DFT results

hexagonal CaHgO2 (P6_3/mmc); rVV10; cell volume per atom 18 Å³/atom
orthorhombic HfZr3Au8 (Immm); DFT (PBEsol); cell volume per atom 18 Å³/atom
cubic Cu2P (Fm-3m); OFR2; cell volume per atom 13 Å³/atom
orthorhombic Fe4SbAs (Imma); vdW-DF2; cell volume per atom 17 Å³/atom
orthorhombic Ta2CuRuNi2Ga2 (C222); HSE06 hybrid DFT; cell volume per atom 14 Å³/atom
tetragonal Sr2Au (I4/mcm); DFT (PBEsol); cell volume per atom 34 Å³/atom
trigonal SnSi3 (P-3m1); GFN1-xTB (tight binding); cell volume per atom 24 Å³/atom
cubic CrCo3 (Pm-3m); DFT-LDA; cell volume per atom 10 Å³/atom
triclinic HfTiTa8Mo2 (P-1); N12; cell volume per atom 17 Å³/atom
tetragonal Ti4CoAg (P4/mmm); EAM (force field) (remark: doubtful: it relaxed to a cell whose proportions differ from the given one's by over 8%); cell volume per atom 17 Å³/atom
NaLaTi2O6 (C2/m); DFT (PBEsol); cell volume per atom 16 Å³/atom
cubic Si4C3Ge (P-43m), -1.5% (001) biaxial strain; MS-PBEl; cell volume per atom 13 Å³/atom